Simulation summary

compound, space group, system, method, remark, result
wurtzite GaN with La on 8.33% of the cation sites, -, "(0001) film at -2% biaxial strain, one quasi-random Ga44La4N48 cell, lowest unconstrained path found for polarization reversal in 48 formula units", DFT (LDA), not checked against measurements, polarization switching barrier 94.0 meV per formula unit
Al(CH3CH(CH3)O)I2 bound to the Al termination of γ-TiAl(110), -, -, detailed balance with unit sticking on RPBE//rev-vdW-DF2, "the same calculation in rev-vdW-DF2 missed its lab check on binding energies; some starts fell apart, so it may be short-lived", log10 of the desorption rate constant in s⁻¹ at 200 °C 3.5; log10 of the desorption rate constant in s⁻¹ at 300 °C 6.1; log10 of the desorption rate constant in s⁻¹ at 400 °C 8.0
(10-14) surface of MgCl2, -, "ligand transfer Cl* + Sn(acac)2 → acac* + SnCl(acac), which hands acac to a top Mg atom (originally bonded to 5 Cl), cell area 1.56 nm²", ωB97M-V//r2SCAN+rVV10, not checked against measurements, "reactant adsorption energy before reaction (negative means binding) -1.82 eV; net reaction energy including product desorption, relative to the separated reactants -0.64 eV; energy of the adsorbed product state with respect to the separated reactants -1.22 eV; energy change on desorption of the gaseous product 0.58 eV"
a-InGaZnO4 model prepared by cooling at 270 K/ps, -, "Ga atom (bonded to 5 O; to 4 O without the defect; 2.69 Å from the defect) at an O vacancy (charge 0; the missing O was bonded to 1 Ga and 2 Zn; nearest metals Ga at 1.5 Å, Zn at 1.7 Å, Zn at 1.9 Å, Ga at 2.7 Å and Ga at 2.7 Å)", LAK on r2SCAN geometries, such values missed their lab check; a learned potential made the glass; includes a lasting rearrangement of the glass, C_Q (e²qQ/h) of ⁷¹Ga -25.6 MHz
La2Rh7, "R-3m, No. 166", r2SCAN-relaxed structure, r2SCAN+SOC + Boltzmann transport with a constant relaxation time, the same calculation in r2SCAN missed its lab check on Hall coefficients for a constant mean free path; so anisotropic that a polycrystal's value can lie far from the mean, "ordinary RH at 295 K (H ∥ a, low-field limit, negative if electron-like) 0.904 ×10⁻¹⁰ m³/C; ordinary Hall coefficient R0 in the low-field limit (T = 295 K, H ∥ c, negative for electrons) 1.96 ×10⁻¹⁰ m³/C; directional mean of the ordinary Hall coefficient for ωcτ ≪ 1 at 295 K (RH < 0 for electrons) 1.25 ×10⁻¹⁰ m³/C"
a-InGaZnO (In:Ga:Zn = 4:1:1), -, "In atom (bonded to 6 O at 2.06 to 2.43 Å) (the lower in coupling of 2 such), pristine, quenched model 3", DFT-r2SCAN, "such values missed their lab check, which had only other elements; a learned potential made the glass", ¹¹⁵In NQCC (C_Q) -255 MHz; EFG asymmetry parameter η 0.21
wz-AlN with a cation-site Sc concentration of 25%, -, "(0001) film, in-plane biaxial strain -3%, a single quasi-random Al36Sc12N48 configuration", HSE06 on r2SCAN+rVV10 geometries, this method missed its lab check, calculated band gap Eg (counting any defect levels) 5.0 eV
"dissociative electron ionisation of an isolated RhS molecule (products: Rh, S⁺, 2 e⁻)", -, -, B2GP-PLYP-D3(BJ)//ωB97X-D3(BJ), not checked against measurements; a ground state's spin is unsure; an atom's spin-orbit lowering may be too small, thermodynamic energy threshold E_thr at 0 K 13.99 eV
gas-phase reaction WCl(OiPr)5 → WCl(OiPr)4 + OiPr, -, -, PBE0-D3(BJ), -, "W-L bond length in the reactant (L = leaving ligand, bound through O) 1.890 Å; total Wiberg-Mayer bond index to the leaving ligand 0.89; relaxed stretching force constant of the bond being broken 328 N/m; QTAIM charge of the leaving ligand in the reactant -0.52 e; electronic bond dissociation energy without fragment relaxation 430 kJ mol⁻¹"
"Ir(111), with a quarter layer of O in fcc hollows (2×2)", -, "etch step *Ir + *OH + HCl(g) → *Ir-Cl + H2O(g) (HCl turning OH into H2O; once the site has reacted with 1 HCl), cell area 1.02 nm²", r2SCAN+rVV10, -, Ir-Cl distance of the newly formed bond in the product 2.30 Å
zinc blende SiGe, "F-43m, No. 216", "native Si interstitial, chemically ordered alloy, total spin moment of 1 μ_B in the +1 charge state and 0 μ_B in the 0 charge state", DFT-r2SCAN, one charge is never the lowest (negative U); one charge would lose its carrier to a band; this method missed its lab check, trap level Et − Ev (1+/0) -0.03 eV; trap depth Ec − Et (1+/0) 0.80 eV
diamond cubic elemental silicon, "Fd-3m, No. 227", "pair made of N on a lattice site and Sn on a lattice site, lowest-energy configuration for each charge state", DFT-HSE06, -, "(0/-1) charge transition level above the VBM at -1.5% hydrostatic volume change 0.942 eV; (0/-1) charge transition level above the VBM at +1.5% hydrostatic volume change 0.968 eV; ε(0/-1) − E_VBM at +2% (001) biaxial strain, lowest-energy orientation 0.781 eV; Fermi level above EV at which the stable charge state changes between 0 and -1, for the lowest-energy defect orientation at -1% strain under uniaxial stress along [110] 0.851 eV; Fermi level above EV at which the stable charge state changes between 0 and -1, for the lowest-energy defect orientation at +1% strain under uniaxial stress along [110] 0.890 eV"